Simulation summary

AlGeO3 in P-31m | DFT-r2SCAN (remark: without LO-TO splitting) | highest-frequency Γ mode without LO–TO splitting: 821 1/cm
H₆O₂KAlF₆ in Pa3̄, No. 205 | DFT-r2SCAN (remark: without LO-TO splitting) | highest-frequency Γ mode without LO–TO splitting: 2853 1/cm
NbMnO₃ in P1̄, No. 2 | r2SCAN+U (remark: without LO-TO splitting) | highest-frequency Γ mode without LO–TO splitting: 686 1/cm
GaInZn₄O₇ in P6₃/mmc, No. 194 | DFT-r2SCAN (remark: without LO-TO splitting) | highest-frequency Γ mode without LO–TO splitting: 638 1/cm
SrCdOS in P63mc | DFT-r2SCAN (remark: without LO-TO splitting) | highest-frequency Γ mode without LO–TO splitting: 540 1/cm
AgO₄F in C2/m, No. 12 | r2SCAN+rVV10 (remark: without LO-TO splitting) | highest-frequency Γ mode without LO–TO splitting: 1552 1/cm
Cr₃AlMn₂S₈ in R3̄m, No. 166 | DFT-r2SCAN (remark: without LO-TO splitting) | highest-frequency Γ mode without LO–TO splitting: 386 1/cm
FeMnBiSrO₆ in R3, No. 146 | r2SCAN+U (remark: without LO-TO splitting) | highest-frequency Γ mode without LO–TO splitting: 674 1/cm
Yb2O2S in P-3m1 | DFT-r2SCAN (remark: without LO-TO splitting) | highest-frequency Γ mode without LO–TO splitting: 471 1/cm
SnTiZr₂O₈ in P2, No. 3 | DFT-r2SCAN (remark: without LO-TO splitting) | highest-frequency Γ mode without LO–TO splitting: 774 1/cm
HfSnSi2O7 in C2 | DFT-r2SCAN (remark: without LO-TO splitting) | highest-frequency Γ mode without LO–TO splitting: 1022 1/cm
VYF₅ in C2/c, No. 15 | r2SCAN+U (remark: without LO-TO splitting) | highest-frequency Γ mode without LO–TO splitting: 550 1/cm